First-principles data

- Ti3Nb2Al2C3 in R3m, neutral C vacancy (site 2 of 3), 40-atom supercell, elemental reference states: PET-MAD-S 1.6 (machine-learned potential) defect formation energy 2.37 eV
- TiCoSi in P4/nmm, neutral Co vacancy, 24-atom supercell, elemental reference states: DFT (LDA) (remark: doubtful: it includes the strain energy of another functional's geometry) defect formation energy 2.47 eV
- ZnGa2GeO6 in P-3m1, neutral O vacancy (next to 3 Ga), 40-atom supercell, elemental reference states: DFT (PBEsol) defect formation energy 4.15 eV
- FeCoGaSi in F-43m, neutral antisite Ga on the Fe sublattice, 32-atom supercell, elemental reference states: MACE-MPA-0 (machine-learned potential) defect formation energy 2.41 eV
- ZrNi2Zn3 in P6/mmm, neutral antisite Zr on the Zn sublattice, 36-atom supercell, elemental reference states: DFT (PBEsol) (remark: doubtful: the cell, or its vacuum, may be too small for this result) defect formation energy -0.32 eV
- Cs2Tl3Br5 in C2/m, neutral interstitial F, 30-atom supercell, elemental reference states: hybrid DFT (HSE06) (remark: doubtful: it includes the strain energy of another functional's geometry) defect formation energy -1.07 eV
- La2InSi2 in P4/mbm, neutral Si vacancy, 30-atom supercell, elemental reference states: SevenNet-l3i5 (machine-learned potential) defect formation energy 1.26 eV
- Ta2CrFe3 in R-3m, neutral Cr vacancy, 24-atom supercell, elemental reference states: DFT (PBEsol) defect formation energy 2.31 eV
- CsRb3Cd2Sn2 in Pm, neutral Rb vacancy (site 1 of 3), 32-atom supercell, elemental reference states: MACE-MPA-0 (machine-learned potential) defect formation energy 0.62 eV
- LaRhGa3 in I4mm, neutral Ga-on-Rh antisite, 25-atom cell, from the pure elements: hybrid DFT (HSE06) (remark: doubtful: it includes the strain energy of another functional's geometry) defect formation energy 0.54 eV
- Mg12PdIn3 in P4/mmm, neutral Mg vacancy (site 2 of 5), 32-atom supercell, elemental reference states: rMS-RPBEl (remark: doubtful: it includes the strain energy of another functional's geometry) defect formation energy 0.72 eV
- Cu2HgSiSe4 in I-42m, neutral native Hg interstitial, 32-atom supercell, elemental reference states: DFT (r2SCAN) defect formation energy 2.82 eV
- WMo3Se6Te2 in Pm, neutral Te vacancy (next to 2 Mo and 1 W), 24-atom cell, from the pure elements: rVV10 defect formation energy 2.11 eV
- Sr2YRh4Sb3 in P-4m2, neutral native Sr interstitial, 30-atom supercell, elemental reference states: DFT (PBEsol) defect formation energy 3.02 eV
- Ba2MgPtO6 in Fm-3m, neutral O vacancy, 30-atom cell, from the pure elements: hybrid DFT (HSE06) (remark: doubtful: it includes the strain energy of another functional's geometry) defect formation energy 0.26 eV
- CdSn6ZnO8 in Pm, neutral Sn vacancy (site 6 of 6), 32-atom supercell, elemental reference states: rVV10 defect formation energy 2.24 eV